Rb2MgCdF6 (Fm-3m), (110) surface, 6.0 Å film by r2SCAN+D3(BJ)-ATM -> IP 7.21 eV
Ge5Si (C2/m, monoclinic), (100) face, H-capped slab of thickness 11.9 Å by HSEsol -> IP 4.67 eV
ordered W0.4Mo0.6Se2, two-dimensional structure by DFT-HSE06 -> IP 5.63 eV
caesium uranate (Cs2UO4) (I4/mmm, tetragonal), (100) face, 8.7 Å slab by PBEsol+U -> IP 3.67 eV
Cd5ZnTe6 (P31m, trigonal), (10-10) face, 6.8 Å slab by HSEsol -> IP 5.94 eV
K2SrZn2S4 (C2/m, monoclinic), (010) face, 4.0 Å slab by PBEsol+D3(BJ) -> IP 4.18 eV
ReSTe (P-1, triclinic), two-dimensional structure, 2-layer slab by DFT (LDA) -> IP 5.22 eV
Ga3AlPAs3 (P3m1, trigonal), (11-20) face, 9.9 Å slab by r2SCAN+D4 -> IP 5.52 eV